DFT results

When orthorhombic TiCr2NbO8 (C222, #21) (at 3 gigapascals) is calculated with v2-sregTM, the density of states N(E) averaged over approximately E_F ± 0.4 eV is 0.200 states/eV per atom, the spin polarization around the Fermi energy is 99.86 % and the largest on-site spin moment is 2.378 Bohr magnetons.
We ran DFT-HSE06 on hexagonal HfNi6Ge6 (P6/mmm, #191) (+1.5% (0001) biaxial strain, out-of-plane dimension fixed) and found that its density of states N(E) averaged over approximately E_F ± 0.4 eV is 0.393 states/eV per atom, its strain energy E_s is 6.322 meV per atom and its mean in-plane stress (negative in compression) is 5.030 GPa.
We ran DFT-PBEsol on D024 TiPt3 (P63/mmc) (+3.38% shear strain between [0001] and [11-20]) and found that its density of states N(E) averaged over approximately E_F ± 0.4 eV is 0.559 states/eV per atom, its strain energy E_s is 5.255 meV per atom and its shear stress τ is 3.339 GPa.
We ran r2SCAN+D3(BJ) on triclinic C12H12Br4CuN2 (P-1, #2) (at 4 gigapascals) and found that its density of states N(E) averaged over approximately E_F ± 0.4 eV is 0.080 states/eV per atom.
When trigonal Fe2Rh3Ge (P-3m1, #164) is calculated with DFT-PBEsol, the density of states N(E) averaged over approximately E_F ± 0.4 eV is 0.951 states/eV per atom, the spin polarization around the Fermi energy is -61.76 % and the largest on-site spin moment is 2.975 Bohr magnetons.
When CrSn2 (Fddd) is calculated with r2SCAN+rVV10, the density of states N(E) averaged over approximately E_F ± 0.4 eV is 0.688 states/eV per atom.
We ran TASK on triclinic C8H6N2O2Te4 (P-1, #2) and found that its density of states N(E) averaged over approximately E_F ± 0.4 eV is 0.080 states/eV per atom.
When cubic Ru13Sn3 (Pm-3m, #221) is calculated with OFR2, the density of states N(E) averaged over approximately E_F ± 0.4 eV is 1.278 states/eV per atom, the spin polarization around the Fermi energy is 4.34 % and the largest on-site spin moment is 1.706 Bohr magnetons.
When rhombohedral CaPd4O8 (R-3m, #166) (biaxial ε_∥ = -3%, (0001) plane) is calculated with DFT (LDA) (remark: doubtful: the average over energy may be far from the value at the Fermi level itself, and can even change the other way), the density of states N(E) averaged over approximately E_F ± 0.4 eV is 0.803 states/eV per atom.
When CoPt2Ni9 (P-3m1) is calculated with DFT-PBEsol, the density of states N(E) averaged over approximately E_F ± 0.4 eV is 1.436 states/eV per atom, the spin polarization around the Fermi energy is -58.38 % and the largest on-site spin moment is 1.881 Bohr magnetons.
When orthorhombic Ti3B2O (Immm, #71) is calculated with DFT-r2SCAN, the density of states N(E) averaged over approximately E_F ± 0.4 eV is 0.224 states/eV per atom and the energy per atom referenced to the C2/m atomic arrangement is -23.79 meV per atom.
We ran WC on tetragonal Pb3Zn3S2Te4 (P4mm, #99) and found that its density of states N(E) averaged over approximately E_F ± 0.4 eV is 0.325 states/eV per atom.
We ran vdW-DF3-opt1 on tetragonal Pt6CuSb (P4/mmm, #123) (P4/mmm atomic arrangement with 67% mixed pairs) (remark: doubtful) and found that its density of states N(E) averaged over approximately E_F ± 0.4 eV is 0.754 states/eV per atom.
When Ca2Nb2Ni11Pd (I4/mmm) is calculated with DFT-r2SCAN, the density of states N(E) averaged over approximately E_F ± 0.4 eV is 0.790 states/eV per atom.
We ran r2SCAN-L on orthorhombic Mg2Hf2SbAs (Cmcm, #63) (biaxial ε_∥ = +0.5%, (001) plane) and found that its density of states N(E) averaged over approximately E_F ± 0.4 eV is 0.425 states/eV per atom.
We ran rev-vdW-DF2 on monoclinic Ti2Ta2Se7Te (Pm, #6) (biaxial ε_∥ = -3%, (001) plane) and found that its density of states N(E) averaged over approximately E_F ± 0.4 eV is 0.476 states/eV per atom, its strain energy E_s is 17.84 meV per atom and its mean in-plane stress (negative in compression) is -4.140 GPa.
We ran SG4 on As10Te3 (R-3m) and found that its density of states N(E) averaged over approximately E_F ± 0.4 eV is 0.183 states/eV per atom.
We ran DFT-HSE06 on BaHg2 (Imma) and found that its density of states N(E) averaged over approximately E_F ± 0.4 eV is 0.560 states/eV per atom.
When monoclinic Co2Pt5Ni5 (C2/m, #12) is calculated with DFT-r2SCAN, the density of states N(E) averaged over approximately E_F ± 0.4 eV is 0.960 states/eV per atom, the spin polarization around the Fermi energy is -62.07 % and the largest on-site spin moment is 2.153 Bohr magnetons.
We ran DFT (LDA) on trigonal Ca3Ag2Sn2As4 (P-3m1, #164) (constrained to the Ca3Ag2Sn2P4 lattice) and found that its density of states N(E) averaged over approximately E_F ± 0.4 eV is 0.160 states/eV per atom.
We ran r2SCAN-L on tetragonal CrAu6In (P4/mmm, #123) (collinear AFM, moments changing sign from one (001) plane to the next) and found that its density of states N(E) averaged over approximately E_F ± 0.4 eV is 0.360 states/eV per atom and its largest on-site spin moment is 3.829 Bohr magnetons.
We ran N12-SX on triclinic Mg4TeSeS10 (P-1, #2) and found that its density of states N(E) averaged over approximately E_F ± 0.4 eV is 0.147 states/eV per atom.
We ran DFT-PBEsol on monoclinic TiNbSi4 (C2/m, #12) and found that its density of states N(E) averaged over approximately E_F ± 0.4 eV is 0.422 states/eV per atom.
We ran OFR2 on UPt2In (I4/mmm) and found that its density of states N(E) averaged over approximately E_F ± 0.4 eV is 1.165 states/eV per atom and its largest on-site spin moment is 1.832 Bohr magnetons.